crystal; space group; theory; shortest distance between two atoms [Å]
CsHgFCl2; P21/m; DFT (PBEsol); 2.111